Calculated properties

Cu<sub>2</sub>Ta<sub>4</sub>O<sub>11</sub> (copper tantalum oxide) in C2/c / r²SCAN / elastic stiffness C44 89.4 GPa / elastic stiffness C55 82.9 GPa / elastic stiffness C66 17.1 GPa / elastic stiffness C15 13.1 GPa / elastic stiffness C25 -8.2 GPa / elastic stiffness C35 3.8 GPa